{"compound": "amorphous HfO2 with 6.7 OH groups/nm²", "system": "surface Hf atom (bonded to 6 O, and to O of the adsorbate; 2.3 Å below the adsorbate-free surface's top heavy atom; one of 2 alike) beside intact adsorbed butanal, coverage 0.84 per nm²", "method": "r2SCAN ΔSCF on r2SCAN+rVV10 geometries", "remark": "its lab check passed, but had no case like this; one small patch, and a learned potential made the glass; a bond of the surface opens; less sure for a transition metal in a compound", "hafnium 4f7/2 core-electron binding energy shift (ΔCEBE) from the same level in the substrate [eV]": 0.47, "initial-state Hf 4f7/2 chemical shift referenced to the substrate signal [eV]": 0.29, "final-state relaxation term in BE(Hf 4f7/2) − BE(substrate Hf 4f7/2) [eV]": 0.18}
{"compound": "amorphous Si3N4 with 4.3 NH2 and 4.3 NH per nm²", "system": "Hf atom (bonded to 4 O, and to 2 N of the surface) of intact adsorbed Hf(OMe)4, coverage 0.86 per nm²", "method": "r2SCAN ΔSCF on r2SCAN+rVV10 geometries", "remark": "not checked against measurements; one small patch, and a learned potential made the glass; the surface is metastable, as it has a lower form; less sure for a transition metal in a compound", "core-level Hf 4f7/2 binding-energy shift (relative to Hf bonded to 4 O in gaseous Hf(OMe)4) [eV]": -1.14, "initial-state part of the Hf 4f7/2 shift (relative to Hf bonded to 4 O in gaseous Hf(OMe)4) [eV]": 0.11, "final-state (screening) part of the Hf 4f7/2 shift (relative to Hf bonded to 4 O in gaseous Hf(OMe)4) [eV]": -1.25}
{"compound": "α-quartz SiO2(0001) with a geminal silanol surface concentration of 9.7 × 10¹⁴ cm⁻²", "system": "Hf atom (in C11H25HfN3; bonded to 3 N and 5 C, and to O of the surface) of reacted HfCp(NMe2)3 (turned into C11H25HfN3 (with H2 from the slab, on O)), coverage 0.70 per nm²", "method": "r2SCAN ΔSCF on r2SCAN+rVV10 geometries", "remark": "not checked against measurements; other products may be lower; less sure for a transition metal in a compound", "Hf 4f7/2 core-level shift relative to Hf bonded to 3 N and 5 C in gas-phase HfCp(NMe2)3 [eV]": 1.81, "initial-state part of the Hf 4f7/2 shift (relative to Hf bonded to 3 N and 5 C in gaseous HfCp(NMe2)3) [eV]": 2.38, "final-state (screening) part of the Hf 4f7/2 shift (relative to Hf bonded to 3 N and 5 C in gaseous HfCp(NMe2)3) [eV]": -0.57}
{"compound": "Si(100)-(2×1), with one OH and one H on each dimer, and every OH on the same side of the row", "system": "Hf atom (bonded to 4 O, and to O of the surface) of intact adsorbed Hf(OMe)4, coverage 0.85 per nm²", "method": "PBEsol ΔSCF on r2SCAN+rVV10 geometries", "remark": "not checked against measurements; less sure for a transition metal in a compound", "core-level Hf 4f7/2 binding-energy shift (relative to Hf bonded to 4 O in gaseous Hf(OMe)4) [eV]": -0.57}
{"compound": "pristine Ru(0001)", "system": "Hf atom (in C10H10ClHf; bonded to 10 C and Cl, and to 3 Ru of the surface) of reacted HfCp2Cl2 (split into C10H10ClHf (on Ru) and Cl (on Ru)), coverage 0.99 per nm²", "method": "r2SCAN ΔSCF on r2SCAN+rVV10 geometries", "remark": "not checked against measurements; other products may be lower; less sure for a transition metal in a compound", "core-level Hf 4f7/2 binding-energy shift (relative to Hf bonded to 2 Cl and 10 C in gaseous HfCp2Cl2, after adding the adsorbate-free surface's work function) [eV]": -1.50, "initial-state part of the Hf 4f7/2 shift (relative to Hf bonded to 2 Cl and 10 C in gaseous HfCp2Cl2, after adding the adsorbate-free surface's work function) [eV]": 0.90, "final-state (screening) part of the Hf 4f7/2 shift (relative to Hf bonded to 2 Cl and 10 C in gaseous HfCp2Cl2, after adding the adsorbate-free surface's work function) [eV]": -2.40}
{"compound": "bare C54-phase TiSi2(001)", "system": "Hf atom (bonded to 4 Cl, and to 2 Si and 2 Ti of the surface) of intact adsorbed HfCl4, coverage 0.64 per nm²", "method": "PBEsol ΔSCF on r2SCAN+rVV10 geometries", "remark": "not checked against measurements; the thin slab distorts; the surface is metastable, as it has a lower form; partly dissociated, with a bond stretched by over 18%; less sure for a transition metal in a compound", "Hf 4f7/2 BE shift from Hf with 4 bonded Cl neighbors in HfCl4 vapor (WF of the adsorbate-free surface added) [eV]": -4.94}
{"compound": "adsorbate-free cubic-phase TaN(100) with structural distortion", "system": "Hf atom (bonded to 3 N and 5 C, and to N of the surface) of intact adsorbed HfCp(NMe2)3, coverage 0.65 per nm²", "method": "r2SCAN ΔSCF on r2SCAN+rVV10 geometries", "remark": "not checked against measurements; the thin slab distorts; the surface is metastable, as it has a lower form; the slab is probably too thin, so it may be 0.4 eV off; a bond of the surface opens; less sure for a transition metal in a compound", "core-level Hf 4f7/2 binding-energy shift (relative to Hf bonded to 3 N and 5 C in gaseous HfCp(NMe2)3, after adding the adsorbate-free surface's work function) [eV]": -1.39, "initial-state part of the Hf 4f7/2 shift (relative to Hf bonded to 3 N and 5 C in gaseous HfCp(NMe2)3, after adding the adsorbate-free surface's work function) [eV]": 1.23, "final-state (screening) part of the Hf 4f7/2 shift (relative to Hf bonded to 3 N and 5 C in gaseous HfCp(NMe2)3, after adding the adsorbate-free surface's work function) [eV]": -2.62}
{"compound": "bare, unpassivated (100) TiN", "system": "Hf atom (bonded to 4 I, and to N of the surface) of intact adsorbed HfI4, coverage 0.86 per nm²", "method": "RPBE ΔSCF on r2SCAN+rVV10 geometries", "remark": "not checked against measurements; less sure for a transition metal in a compound", "Hf 4f7/2 BE shift from Hf with 4 bonded I neighbors in HfI4 vapor (WF of the adsorbate-free surface added) [eV]": -4.73}